1. 3-atom W cluster on bare Si0.5Ge0.5(100) (p(2×2), tilted dimers), most stable isomer identified, with any surface reaction: PBEsol (remark: the same calculation in r2SCAN+rVV10 missed its lab check; may include a change of the surface itself; an atom lies within the surface; it reacts with the surface, and a lower structure may well be missing) −E_form per atom of the adsorbed cluster, relative to isolated adatoms (positive = stable) 1.32 eV, ΔE per atom relative to bulk metal 1.41 eV, per-atom atomization energy of the supported cluster, to free atoms and the bare surface 7.74 eV
2. 4H-carborundum, sulfur–phosphorus defect pair (S_C–P_Si), minimum-energy configuration at every charge state: HSE06 (remark: the pair may not be bound; not checked against measurements) trace of the relaxation volume tensor for q = +3, EF at the VBM 7.6 Å3, relaxation volume for q = +3, EF at the CBM 8.8 Å3, ∂E^f/∂ε_biax, (001) plane, tensile ε > 0, q = +3, EF = VBM -310 meV/%, strain sensitivity of the defect formation energy under [100] uniaxial tensile stress, signed minimum over orientations (q = +3, Fermi level at VBM) -127 meV/%, formation energy change per unit tensile strain under [100] uniaxial stress, highest value over orientations, q = +3, EF at the valence band maximum -114 meV/%
3. α-cristobalite SiO2(101) surface with 4.9 single silanol groups per nm², band of the bend of CH bonded to two C and Ir (the 4th highest in wavenumber of 5 such; 2 modes per cell) at the reacting site after the step O-H* + Ir(MeCp)(chd) → O-Ir(chd)* + MeCpH (chd = 1,3-cyclohexadiene), supercell cross-section 1.6 nm²: PBEsol (remark: not checked against measurements; the product may have lower forms) IR intensity per cell with the field normal to the surface 4.7 km/mol
4. magnesium monoxide, niobium replacing magnesium, charge +1, spin 1, about D4h symmetry, nucleus: O with 6 Mg at 2.08 to 2.11 Å, 4.7 Å from the atom with the most spin, mean of 8 alike: HSE06 principal component of A(¹⁷O) with the smallest absolute value -0.26 MHz, oxygen-17 hyperfine interaction tensor eigenvalue with the middle absolute value -0.27 MHz, principal component of A(¹⁷O) with the largest absolute value -0.72 MHz, A_iso^core(¹⁷O) 0.04 MHz
5. a free-standing (110) film of 6 cation layers cut from rutile (P42/mnm) TiO2, 2×1 cell, bare, doped with 1 Be for Ti and 1 O vacancy per 38 Å² cell, dopants in the second cation layer: r2SCAN on r2SCAN+rVV10 geometries (remark: not checked against measurements) solution energy (taking up wurtzite BeO and giving off rutile TiO2) 2.176 eV per Be, doping-induced change in the vacuum level difference (dopant-side surface minus opposite surface) 0.06 eV
6. Σ17 (410)[001] symmetric tilt grain boundary in fcc Cu, tensile loading along the GB normal, 0 K, lateral cell constrained, 54 sites, minimum in-plane width 3.6 Å, GBs 12 Å apart: RPBE (remark: not checked against measurements) (σ_max − σ_max,bulk)/σ_max,bulk, bulk pulled the same way in its primitive cell -40.8 %
7. AlN(10-10) surface without adsorbates, reaction In(CH3)3(g) → In(CH3)2* + CH3* (dissociative adsorption; In(CH3)2 goes to the N atom and CH3 to the Al atom) at two top atoms that face each other across a trough (bare Al and bare N), periodic surface cell, 1.23 nm²: r2SCAN+rVV10 d(In-N) of the new bond, product 2.38 Å, d(C-Al) of the new bond, product 2.00 Å
8. SiH2I on nickel-terminated δ-Ni2Si(100) (axes b < a < c) with a pre-existing CO coverage of 5.7 per nm², cell cross-section 1.05 nm^2: optB88-vdW//rev-vdW-DF2 (remark: the same calculation in rev-vdW-DF2 missed its lab check on clean surfaces; the layer rearranges into a higher form than its reference, and a lower one may exist; a pose with a barely broken bond is lower; an adsorbed state may be short-lived) ΔΔE_ads vs. clean surface (positive = weaker binding) 0.52 eV
9. the aqueous cleavage of the Ge-O bond of Ge(OH)F2-OSiH3 (a cluster model of SiGe's oxide) by F⁻, 3 further explicit waters, etchant at 1 mol/L, associative path: ωB97M-V/SMD//B3LYP-D4 (remark: this method missed its lab check; in ωB97M-V/SMD it lies below a neighboring minimum, so is no barrier from that side) Gibbs free energy of the second transition state (H transfer) relative to the separated reactants at 25 °C -14.8 kJ mol⁻¹, free energy of the H-transfer transition state TS4 relative to the isolated reactants at 25 °C -10.1 kJ mol⁻¹
10. amorphous Ga-Zn oxide (Ga:Zn = 1:5), O atom (bonded to 1 Ga and 3 Zn at 1.87 to 2.28 Å), defect-free, quenched sample 6: r2SCAN with semicore states (remark: such values missed their lab check; a learned potential made the glass) ¹⁷O QCC (C_Q) 3.27 MHz
11. (100) TiO2/ZrO2 SL (anatase), 3 + 1 cation planes per period, cell relaxed to zero stress, P21/m: r2SCAN+rVV10 (remark: not checked against measurements) effective coordination number (ECoN) of Zr 5.9, maximum atomic displacement of Zr relative to its ideal position 0.13 Å, maximum atomic displacement of O relative to its ideal position 0.31 Å
12. H transfer from CH3OH* to hfac* to form Hhfac* and CH3O* on the Ir(100) surface, Hhfac: hexafluoroacetylacetone (enol), hfac: hexafluoroacetylacetonate: harmonic transition-state theory on RPBE//rev-vdW-DF2 lg(kf/s⁻¹) at 200 °C, site-normalised, unit coverages 3.9, lg(kf/s⁻¹) at 300 °C, site-normalised, unit coverages 5.2, lg(kf/s⁻¹) at 400 °C, site-normalised, unit coverages 6.1, log10 of the site-normalized backward rate constant in s⁻¹ at unit coverages, 300 °C 5.7
13. titanium(III) nitride in #225, close-packed B-type step (triangular microfacet) on the Ti-terminated (111) surface, (553) vicinal, 11.2 Å terraces, step height 1 layer, no reconstruction, 2nd-lowest-energy edge termination (PBEsol, midpoint μ), min. CN = 2 at Ti, N deficit 0.33 atoms/period vs bulk + terraces: RPBE on rescaled PBEsol geometries (remark: the same calculation in r2SCAN+rVV10 missed its lab check; the unreconstructed terrace may be unstable against steps) step energy per repeat unit at the midpoint of the pure-element chemical potential limits 650 meV, formation energy per unit length of step edge (chemical potentials centered between the pure-element bounds) 214.6 meV/Å, step formation energy per period in the Ti-rich limit (μ_Ti of pure Ti) 138 meV, step formation energy per period in the N-rich limit (μ_N of pure N) 1161 meV
14. gallium monoarsenide, hydrogen–selenium defect pair (H_i–Se_As), charge +1, spin 1/2, about C3v symmetry, nucleus: Ga with 4 As at 2.44 to 2.45 Å, 6.82 Å from the atom with the most spin, mean of 3 alike: DD-PBE0 on HSE06 geometries (remark: this charge is never the stable one; the isotropic part lacks core polarization) gallium-69 contact hyperfine constant 35.6 MHz, anisotropic part (A∥ − a_iso)/2 of the ⁶⁹Ga hyperfine interaction 3.11 MHz
15. amorphous mixed oxide of indium, gallium and zinc in the atomic proportions 1:3:6, Zn atom (with a share of the trapped electrons; neighbours O at 1.90, 1.99 and 2.07 Å; nearest metal Ga at 2.38 Å; 4.61 Å from the defect) at an O vacancy holding one H (charge -1; as H on metal; the missing O was bonded to 2 Ga and 1 Zn; nearest metals Ga at 1.7 Å, Zn at 1.9 Å, Ga at 2.5 Å, Zn at 3.2 Å and Ga at 3.3 Å): LAK on r2SCAN geometries (remark: such values missed their lab check; a learned potential made the glass; it may ionize in a larger cell; metals trap two of the electrons, and in HSE06 such forms are almost never as stable as charge +1) ⁶⁷Zn quadrupolar coupling constant C_Q -24.6 MHz, electric-field-gradient (EFG) asymmetry η 0.39
16. isolated Zn adatom on H-terminated Ge(100)-(2×1) (one H per dimer atom): r2SCAN+rVV10 nearest-neighbor H distance at the lowest-energy site 3.04 Å, adatom height at the lowest-energy site, relative to the outermost atom of the clean surface -0.29 Å, q_Bader at the most stable adsorption site 0.06 e, absolute Hirshfeld spin moment of the adatom at its most stable site 0.00 μB
17. bare C54-TiSi2(001), I atom (bonded to Ti, and to Ti of the surface; one of 4 alike) of intact adsorbed TiI4, coverage 0.64 per nm²: PBEsol ΔSCF on r2SCAN+rVV10 geometries (remark: not checked against measurements; the thin slab distorts; the surface is metastable, as it has a lower form; partly dissociated, with a bond stretched by over 18%) core-level I 3d5/2 binding-energy shift (relative to I bonded to Ti in gaseous titanium tetraiodide, after adding the adsorbate-free surface's work function) -2.68 eV
18. gallium monophosphide, platinum replacing gallium, minimum-energy configuration at every charge state: HSE06 (remark: the spin is unsure; not checked against measurements) thermodynamic transition level ε(+1/0) relative to the valence band maximum at a hydrostatic volumetric strain of -1.5% 0.296 eV, thermodynamic transition level ε(+1/0) relative to the valence band maximum at a hydrostatic volumetric strain of +1.5% 0.289 eV, Ev-referenced +1/0 charge-state transition energy at -2% biaxial strain in the (001) plane, most favourable orientation 0.500 eV, Ev-referenced +1/0 charge-state transition energy at +2% biaxial strain in the (001) plane, most favourable orientation 0.279 eV, ε(+1/0) − E_VBM for the lowest-energy orientation under [110] uniaxial stress at -1% strain 0.300 eV
19. corundum (aluminum(III) oxide), tungsten interstitial, spin state with total moment 0 μB for defect charge 0 and 1 μB for defect charge -1: DD-r2SCAN (remark: a lower electronic state was found; one charge is never the lowest (negative U); such values missed their lab check) vertical absorption energy for exciting an electron from the defect at charge -1 to the conduction band 4.90 eV, vertical emission energy for radiative hole capture at charge state -1 5.25 eV
20. aqueous etching reaction in which HF acts with H3PO4 to split the Si–N bond of Si(NH2)3-N(SiH3)2 (a model cluster for Si3N4), microsolvated by 3 additional H2O, c(preassociated etchant) = 1 mol/L, associative path: LC-ωPBE-D3(BJ)/SMD//B3LYP-D4 (remark: this method missed its lab check) Gibbs free energy of TS3 (Si–O bond formation with H transfer) relative to the separated reactants at 25 °C -58.5 kJ mol⁻¹, ΔG(separated reactants → adduct IM3) at 25 °C -165.8 kJ mol⁻¹
21. bare m-HfO2(-111) surface, surface Hf atom (bonded to 6 O, and to F of the adsorbate; 1.2 Å below the adsorbate-free surface's top heavy atom) beside intact adsorbed hexafluorobutadiene, 0.76 nm⁻² coverage: HSE06 ΔSCF on r2SCAN+rVV10 geometries (remark: its lab check passed, but had no case like this; its calibration, in a metal, may not carry over; at best metastable, as a reacted form is lower; less sure for a transition metal in a compound) binding energy Eb of the hafnium 4f7/2 level with respect to the vacuum level of the surface without adsorbates (calibrated to one measured line) 21.89 eV
22. interstitial H in amorphous In-Sn oxide (In:Sn = 9:1), mean over samples: r2SCAN (remark: a learned potential made the glass; not checked against measurements; the RPA puts such levels lower in energy; some of its traps are shallow in r2SCAN, and may ionise in a larger cell) CTL (+1/-1) depth from the CBM, most stable site at each charge -1.29 eV
23. SiH2Cl2 adsorbed on Pt(111), with a quarter layer of O in fcc hollows (2×2), coverage 0.94 per nm², reacted: split into SiCl2 (on O and Pt), H (on Pt) and OH (with O from the surface, unbound), 2 Si-H bonds opened: rev-vdW-DF2 (remark: not checked against measurements; other products may be lower) ΔE_ads, reactive, from the gas phase (exothermic < 0) -3.55 eV
24. the gas-phase silylation ZrF4 + Si2Cl6 → Zr(SiCl3)F3 + SiCl3F: ωB97M-V on a saddle from the learned potential OrbMol-v2 (remark: not checked against measurements; DFT didn't confirm this saddle) Eel(TS) − ΣE_el(isolated reactants) for the singlet path 144.2 kJ mol⁻¹